Calculated properties

* MgAuCu2 in P4/mmm, neutral antisite Mg on the Au sublattice, 32-atom cell: HSE06 DOS within ~0.4 eV of EF 0.249 states/eV per atom
* zinc-blende magnesium sulfide, neutral S interstitial, 54-atom cell, Mg-rich: PBEsol formation energy E_f 4.25 eV
* In2AlP3 in Cmc21, (110) face, 11.9 Å film: r2SCAN+SOC (remark: doubtful: it includes the strain energy of another functional's geometry) surface energy γ 0.70 J m⁻²
* Mo2VSe5Te in Cm: r2SCAN+D3(BJ) average spacing between neighboring layers 6.559 angstrom
* LaCoGe3 in I4mm, In substituting for Ge (5-fold site), 1 in 15: PBEsol DOS within ~0.4 eV of EF 0.399 states/eV per atom
* W2Ru5Ir in I4/mmm: HSE12s DOS within ~0.4 eV of EF 0.600 states/eV per atom
* Hf2CN4 in P-3m1, (10-11) surface, 8.5 Å film: HSE06 IP 6.23 eV
* β-As2Te3 in R-3m, Cu substituting for As, 1 in 14: HSE06 calculated largest energy gap near the Fermi level 0.646 eV, calculated HOMO-LUMO gap 0.000 eV [experimental value: undoped As2Te3 (monoclinic, C2/m): band gap 1.0 eV (0 K)]
* HgIn4P4S in R3m, (11-20) face, 8.3 Å film: PBEsol IP 5.38 eV
* Y6AsSb5 in C2/m: r2SCAN+SOC DOS within ~0.4 eV of EF 0.117 states/eV per atom
* Pt2SnGeSe2 in P21: PET-OMat-S (machine-learned potential) GH 52.68 GPa, Young's modulus E in the Hill approximation 135.9 GPa, maximum zone-centre vibrational frequency of the computational cell 217.2 cm^-1, ΔE_mix vs. Pca21 PtSnSe and Pca21 PtGeSe 18.28 meV/atom, ν (Hill average) 0.290, longitudinal sound velocity vl (polycrystalline) 4.198 km s⁻¹
* InGa2B2P5 in R3m, (11-20) face, 7.3 Å film: r2SCAN+D3(BJ)-ATM IP 5.32 eV
* In3GaSb4 in C2, Se on the Sb site (site 1 of 2), 1 in 12: r2SCAN a-axis lattice constant 18.11 angstrom, unit-cell parameter b 3.229 angstrom, c 8.085 angstrom, average of the 6 shortest interatomic distances from the doping site 3.040 angstrom, change in average atomic volume -0.338 %
* Li2Sn2Se3 in P-1, Ga on the Sn site, 1 in 10: r2SCAN substitutional energy 0.63 eV
* ScHf2N3 in P-3m1, (10-10) surface, 13.7 Å film: r2SCAN avg. NN distance rNN 2.153 angstrom, film thickness (nucleus to nucleus) 12.63 angstrom, closest atom–atom distance 1.952 angstrom
* Heusler NbNi2Ga in Fm-3m, (110) face, 4.2 Å film: MS1 (remark: doubtful: it includes the strain energy of another functional's geometry) surface energy γ 2.00 J m⁻²
* AlBNP in P3m1, (11-20) face, 7.9 Å film: PBEsol conduction band minimum below the vacuum level 3.53 eV
* Sn2Si4CGe5 in R3, Sb on the Sn site (next to 4 Ge), 25% Sb: HSE06 DOS within ~0.4 eV of EF 0.213 states/eV per atom
* ZnCd3Hg2S4Se2 in P1: PBEsol+D3(BJ) (remark: doubtful: it includes the strain energy of another functional's geometry) ΔE_mix vs. P1 Cd3Hg3S4Se2 and P1 Zn3Cd3S4Se2 -5.768 meV/atom
* TaW2S6 in Cm, sheet, 2 layers: rVV10 DOS within ~0.2 eV of EF 0.337 states/eV per atom
* SrHF in P4/nmm: MS0 V/N 16.6 Å³ per atom
* Sc4BiTe2Se in P2/m, neutral antisite Bi on the Sc sublattice (next to 2 Bi, 1 Se and 3 Te), 32-atom cell: HSE06 DOS within ~0.4 eV of EF 0.397 states/eV per atom
* TiAuAl in I4mm, (110) face, 10.4 Å film: PET-MAD-S 1.6 (machine-learned potential) surface energy γ 1.51 J m⁻²
* Ba3Hf3AsP5 in Cm: r2SCAN+rVV10 DOS within ~0.4 eV of EF 0.157 states/eV per atom, ΔE_mix vs. R-3m BaHfAs2 and R-3m BaHfP2 1.442 meV/atom